At the hybrid DFT (HSE06) level, LiSbO3 in Pnna shows a computed smallest valence-to-conduction band separation at the same k-point of 4.28 eV.

According to hybrid DFT (HSE06), Bi2ZnRa2 in Ibam has a computed smallest valence-to-conduction band separation at the same k-point of 0.78 eV.

According to hybrid DFT (HSE06), IrMgLiH6 in F-43m has a computed smallest valence-to-conduction band separation at the same k-point of 5.27 eV.

According to hybrid DFT (HSE06), Cu3VSe4 in P-43m has a computed smallest valence-to-conduction band separation at the same k-point of 2.01 eV.

At the hybrid DFT (HSE06) level, K3Cu3Se2S in Cmcm shows a computed smallest valence-to-conduction band separation at the same k-point of 2.64 eV.

According to hybrid DFT (HSE06), Y2GeCl2 in R-3m has a computed smallest valence-to-conduction band separation at the same k-point of 1.03 eV.

According to hybrid DFT (HSE06), SiO5S in C2/c has a computed smallest valence-to-conduction band separation at the same k-point of 7.52 eV.

According to hybrid DFT (HSE06), ScCuSe2 in P3m1 has a computed smallest valence-to-conduction band separation at the same k-point of 2.25 eV.